Mo(N(CH3)2)4 adsorbed on Mo(111) / detailed balance with unit sticking on r²SCAN+rVV10//rev-vdW-DF2 (remark: the same calculation in rev-vdW-DF2 missed its lab check on binding energies) / log10(kd/s⁻¹) for desorption at 200 °C -20.4 / log10(kd/s⁻¹) for desorption at 300 °C -13.2 / log10(kd/s⁻¹) for desorption at 400 °C -8.1
amorphous HfO₂ with 6.7 OH/nm², HfCl4 adsorbed on a full inhibitor layer of acetic acid (bound by AcOH + OH* → C2H3O2* + H2O; 6.7 per nm²), supercell area of 1.19 nm² / transition-state theory on ωB97M-V//r²SCAN+rVV10 (remark: not checked against measurements; one patch of a glass that a learned potential made; with estimated vibrations) / Arrhenius activation energy of molecular desorption at 250 °C 1.56 eV / log10 k_des (k_des in s⁻¹) for desorption of the intact molecule at 150 °C 0.0 / log10 k_des (k_des in s⁻¹) for desorption of the intact molecule at 250 °C 3.6 / log10 k_des (k_des in s⁻¹) for desorption of the intact molecule at 350 °C 6.0